Calculated properties

| formula | case | method | remark | result |
|---|---|---|---|---|
| Ti(C6H6) on the Si-terminated C49-TiSi2(021) surface (a < c < b) | - | optB88-vdW//rev-vdW-DF2 | the same calculation in rev-vdW-DF2 missed its lab check | formation energy relative to Ti(s), CH4(g) and H2(g) 3.70 eV |
| the reaction Ru(Me-amd)* + H* → Ru* + HMe-amd* on Ru(10-15) | HMe-amd: N,N'-dimethylacetamidine, Me-amd: N,N'-dimethylacetamidinate | rev-vdW-DF2 | this method missed its lab check; the saddle is only one stage's, and another may be higher; DFT didn't follow the whole path | ΔE‡ from the separately adsorbed reactants 1.61 eV |